Task: estimate the HSE06 ΔSCF on r2SCAN geometries result for an O atom (of a hydroxyl; neighbours Ga at 1.91 Å (which has 4 O), Zn at 2.01 Å (4 O), In at 2.41 Å (6 O); H at 0.996 Å; 1.0 Å from the defect) at interstitial H (charge +1; as a hydroxyl; nearest metals Zn at 2.4 Å, Ga at 2.5 Å, Ga at 2.5 Å, In at 2.6 Å and In at 3.0 Å) in amorphous InGaZnO<sub>4</sub> with a low mass density of 5.53 g cm⁻³ (remark: a learned potential made the glass; without the cell's charged background, about 0.2 eV higher per unit of positive charge).
Answer: O 1s core-level binding energy shift relative to the O average in the defect-free film 1.87 eV